Compound; Space group; Case; Theory; Remark; Result
TaWTi; Amm2; on the lattice of TaWMo; HSE06; -; electronic density of states near the Fermi level (within about 0.2 eV) 0.803 states/eV per atom
TaV2SiC4; P3m1; +2% biaxial strain in the (10-10) plane; PET-OMat-S (machine-learned potential); -; "strain energy 9.411 meV/atom; avg. in-plane stress (+ = tension) 6.354 GPa"
LaYTa2O8; C2; -; LDA; doubtful: it includes the strain energy of another functional's geometry; E_form -3.63 eV per atom
Ag1 La2 Si3; P-6m2; -; optB88-vdW; -; V/N 23.2 Å³ per atom
Sn2Pb2SSe2Te; Pmm2; -; PET-MAD-S 1.6 (machine-learned potential); -; wavenumber of the lowest-lying optical phonon at the Brillouin zone centre (negative if imaginary) -68.18 cm^-1
Cd1 O3 Sr2; I4/mmm; external pressure of 4 GPa; LDA; -; V/N 14.6 Å³ per atom
K2LiP; R3m; -; PET-MAD-S 1.6 (machine-learned potential); doubtful: it relaxed to a cell whose proportions differ from the given one's by over 8%; wavenumber of the lowest-lying optical phonon at the Brillouin zone centre (negative if imaginary) 115.7 cm^-1
Br1 Cl1 F2 Pd1 Rb2; Amm2; -; LDA; -; max. Γ phonon freq. (computed cell) 512.6 cm^-1
B19 TiPd; Pmma; applied [001]–[100] shear of +2.25%; HSE06; -; calculated bandgap 0.00 eV
Ag8Al; I4/mmm; -3% biaxial strain in the (110) plane; HISS; -; calculated bandgap 0.00 eV
Br6 Ru1 Zr1; P31m; cell parameters taken from ZrRuI6; HSE06; -; calculated bandgap 2.83 eV
Au1 In1 Pd1 Ti1; F-43m; -; PBEsol; -; orientationally averaged ρλ figure of merit 12.88 10⁻¹⁶ Ω m²